Ta on a Si site at the Σ5 (310)[001] symmetric tilt grain boundary of CaF2-type CoSi₂, one solute atom per 0.89 nm² by RPBE (remark: not checked against measurements; the solute relaxes over 1 Å off that site) -> segregation energy from a substitutional site in bulk CoSi2 (negative if bound) (most stable site) -1.03 eV
Ru_Si substitutional defect at the coincidence-site-lattice interface of Si-terminated CoSi₂(111) and Ti(0001), one solute atom per 0.86 nm², matched at 7:12 surface cells, rotated by 10.9°, Ti strained by -2.2% and -2.2% by RPBE (remark: not checked against measurements; an idealized interface, with no sites tried inside the Ti; the partner has distorted; a lower, rearranged form isn't counted; the interface was relaxed in a higher electronic state) -> segregation energy from a substitutional site in bulk CoSi2 (negative if bound) (most stable site) -0.13 eV
atom of silver in place of silicon at the coincidence boundary between Si-terminated (111) CoSi₂ and Ta-terminated (0001) TaN of the WC structure type, one solute atom per 0.86 nm², matched at 7:12 surface cells, rotated by 10.9°, TaN strained by -2.2% and -2.2% by DFT-r2SCAN (remark: not checked against measurements; an idealized interface, with no sites tried inside the TaN) -> segregation energy from a substitutional site in bulk CoSi2 (negative if bound) (most stable site) -0.80 eV